First-principles data

compound  space group  functional  result
PtTe  Fm-3m  DFT (r2SCAN)  DOS near E_F (about ±0.2 eV) 0.473 states/eV per atom; ⟨v_F⟩ 12.20 10⁵ m/s
cubic Laves phase HfZn2  -  DFT (r2SCAN)  DOS near E_F (about ±0.2 eV) 1.032 states/eV per atom